Simulation summary

Compound & Symmetry & System & Functional & Electron work function [eV] \\
\hline
(110) Ti$_{10}$O$_{19}$ surface & #12 & - & r2SCAN meta-GGA & 4.32 \\
Co2SnAs & P21/c & (011) surface & r2SCAN+rVV10 & 4.77 \\